Calculations on In₅N₂PAs₂ (Imm2) with hybrid DFT (HSE06) yield a density of states within about 0.4 eV of the Fermi level of 0.021 states/eV per atom.

With DFT (PBEsol), we obtain for SrLi₄As₂ (R3̄m) an energy of formation of -0.9 eV/atom.

With DFT (r2SCAN), we obtain for a lead atom occupying a silicon lattice site (Pb_Si) (site 2 of 2) in SiO₂ (silica) (P1̄) (site fraction 1/12) a lattice constant a of 4.992 Å, a lattice constant b of 7.395 Å, a lattice constant c of 7.469 Å, a mean distance from the doped site to its 4 nearest neighbours of 2.020 Å and a change in volume per atom of 5.185 %.

With RPA@r2SCAN, we obtain for ZrHf₃Se₄H₈ (R3m) an energy of formation of -0.8 eV/atom.

With DFT (PBEsol), we obtain for a (100) slab of Zn₂Pd₈Pt (C2/m) (13.4 Å thin film) a surface energy of 2.0 J/m2.

With DFT (r2SCAN), we obtain for a neutral Au-on-Ag antisite in Au3Ag (Pmm2) (32-atom cell, Ag-rich) a defect formation energy of 0.2 eV.

With vdW-DF-C09, we obtain for a (101̄0) slab of CoIrLa₆ (R3̄) (7.8 Å thin film) a density of states within about 0.2 eV of the Fermi level of 1.264 states/eV per atom.

Calculations on Nb₂ScLuSi₂ (P4mm) with PET-MAD-S 1.6 (machine-learned potential) yield a volume of 19 Å³/atom.

Calculations on HgMg₃Te₃Se (R3m) with hybrid DFT (HSE06) yield a calculated band gap of 2.0 eV.

Calculations on a (112̄0) slab of Cr₃N (P6₃22) (6.9 Å thin film) with DFT (r2SCAN) yield a calculated band gap of 0.0 eV.

With PET-OMAD-S (machine-learned potential), we obtain for Bi₃In₃Se₃S₅ (P1) a shear modulus (Hill average) of 10.89 GPa, a Young's modulus (Hill average) of 30.52 GPa, a highest zone-centre vibration of the computed cell of 272.6 cm⁻¹, an energy of mixing from In3Bi3Se8 and In3Bi3S8 in the R-3m structure of 4.969 meV/atom, a Poisson's ratio (Hill average) of 0.401 and a longitudinal speed of sound in a polycrystal of 3.352 km/s.

With hybrid DFT (HSE06), we obtain for the (100) surface of HfNbAu (P4/nmm) (3.4 Å film) (remark: doubtful: it includes the strain energy of another functional's geometry) a surface energy of 2.1 J/m2.

Calculations on a lead atom occupying a platinum lattice site (Pb_Pt) in Pt₃Co (Pm3̄m) (site fraction 1/24) with hybrid DFT (HSE06) yield a density of states within about 0.4 eV of the Fermi level of 0.494 states/eV per atom, a spin polarisation near the Fermi level of -4.66 %, a net spin moment of the cell of 25.83 μB and a largest spin moment on one atom of 2.519 μB.

Calculations on a (110) slab of Zn₈Ta (I4/mmm) (11.6 Å thin film) with hybrid DFT (HSE06) (remark: doubtful: it includes the strain energy of another functional's geometry) yield a surface energy of 0.9 J/m2.

With hybrid DFT (HSE06), we obtain for Nb₆CN₂ (P3̄1m) (remark: doubtful: it includes the strain energy of another functional's geometry) an energy of formation of -0.9 eV/atom.

With hybrid DFT (HSE06), we obtain for a nanosheet of ordered MoS₀.₅Te₁.₅ (C2/m) (layer count 4) a calculated smallest direct gap of 1.397 eV.